Computed values

When a C atom (bonded to H and 2 C; one of 5 alike) of intact adsorbed aniline on bare monoclinic HfO2(001) (coverage 0.95 per nm²) is calculated with PBEsol ΔSCF on r²SCAN+rVV10 geometries (remark: not checked against measurements; the surface is metastable, as it has a lower form), the core-level C 1s binding-energy shift (relative to C bonded to H and 2 C in gaseous aniline, 1.39 and 1.39 Å from its heavy neighbours) is 0.19 eV.